First-principles data

PBE gives AgCuBr$_2$ in R3m, no. 160 a hole mass (harmonic mean over directions) of 0.517 m_e.
PBEsol gives Cs2PtC2 in P-3m1 (+4.5% uniaxial strain along [0001], other dimensions held) (remark: doubtful) a hole mass (harmonic mean over directions) of 0.511 m_e.
RPBE predicts that CaMnO3 in I4/mcm (remark: doubtful) has a hole mass (harmonic mean over directions) of 2.800 m_e.
rVV10 gives GeBi$_3$SbTe$_7$ in P3m1, no. 156 a hole mass (harmonic mean over directions) of 0.087 m_e, a shear modulus (Hill average) of 21.97 GPa, a Young's modulus (Hill average) of 54.78 GPa, an elastic constant C11 of 71.95 GPa and an elastic constant C12 of 18.15 GPa.
PBE predicts that β-sodium bisulfate (remark: doubtful) has a hole mass (harmonic mean over directions) of 8.237 m_e.
PBE gives ScInYN$_3$ in C2/m, no. 12 (remark: doubtful) a hole mass (harmonic mean over directions) of 0.417 m_e.
r2SCAN+rVV10 gives ordered Ge$_{0.5}$Sn$_{0.5}$O in P4mm, no. 99 (in the unit cell of CdSnO$_2$) a hole mass (harmonic mean over directions) of 1.101 m_e.
PBEsol predicts that lanthanum yttrium oxide (LaYO$_3$) in P3m1, no. 156 (+1.5% strain applied along the [0001] axis) (remark: doubtful) has a hole mass (harmonic mean over directions) of 1.114 m_e.
non-SCC DFTB+LJ (tight binding) predicts that a sheet of molybdenum disulfide (MoS$_2$) (under an in-plane biaxial strain of +1.5%) has a hole mass (harmonic mean over directions) of 0.619 m_e, an energy relative to the unstrained cell of 9.186 meV/atom and a mean in-plane stress, positive in tension of 3.097 N/m.
LDA gives CuAu-ordered Ga$_{0.5}$Al$_{0.5}$As in P-4m2, no. 115 a hole mass (harmonic mean over directions) of 0.155 m_e.
r2SCAN+rVV10 gives InScZnO$_4$ in R3m, no. 160 a hole mass (harmonic mean over directions) of 1.883 m_e.
LDA gives ScBN2 in P3m1 (on the lattice of AlBN2) (remark: doubtful) a hole mass (harmonic mean over directions) of 1.137 m_e.
PBEsol+D3 gives Zn$_7$S$_5$Se$_2$ in I-4m2, no. 119 a hole mass (harmonic mean over directions) of 0.372 m_e.
rev-vdW-DF2 predicts that CsScCl$_4$ in P4$_2$/nmc, no. 137 (under biaxial strain of +1% in the (001) plane) has a hole mass (harmonic mean over directions) of 2.070 m_e.
PBEsol gives ordered MgGe$_{0.5}$Si$_{0.5}$N$_2$ in Pc, no. 7 (+2.4% strain applied along the [100] axis) a hole mass (harmonic mean over directions) of 1.732 m_e, an energy relative to the unstrained cell of 5.122 meV/atom and a uniaxial stress, positive in tension of 6.299 GPa.
PBEsol predicts that AgCuO in Cmme, no. 67 (remark: doubtful: the gap is so narrow that the bands may be inverted) has a hole mass (harmonic mean over directions) of 0.224 m_e.
PBEsol predicts that AsGaSc$_2$N$_4$ in Pm, no. 6 has a hole mass (harmonic mean over directions) of 1.130 m_e.
r2SCAN gives ordered In$_{0.5}$GaAl$_{0.5}$O$_3$ in R3, no. 146 (+3% strain applied along the [0001] axis) (remark: doubtful) a hole mass (harmonic mean over directions) of 1.536 m_e.
SCAN predicts that ordered Sn$_{0.5}$Ge$_{0.5}$S$_{0.5}$Te$_{0.5}$ in R3m, no. 160 (remark: doubtful) has a hole mass (harmonic mean over directions) of 0.134 m_e.
PBE+D3(BJ) predicts that Hf$_2$ZrS$_6$ in C2/m, no. 12 (under biaxial strain of +1% in the (001) plane) has a hole mass (harmonic mean over directions) of 0.672 m_e, an energy relative to the unstrained cell of 2.082 meV/atom and a mean in-plane stress, positive in tension of 1.613 GPa.
LAK gives BiScAl$_2$O$_6$ in I-42m, no. 121 (external pressure of 4 GPa) a hole mass (harmonic mean over directions) of 1.098 m_e.
r2SCAN predicts that TiSiC2 in P3m1 (P3m1 order with 38% unlike pairs) has a hole mass (harmonic mean over directions) of 0.723 m_e.
PBEsol+D3(BJ) predicts that phosphorus pentafluoride (PF$_5$) in P6$_3$/mmc, no. 194 (remark: doubtful) has a hole mass (harmonic mean over directions) of 7.369 m_e.
PBE gives Mg$_2$HfGeO$_6$ in R3, no. 146 (under biaxial strain of +0.75% in the (0001) plane) (remark: doubtful) a hole mass (harmonic mean over directions) of 1.198 m_e.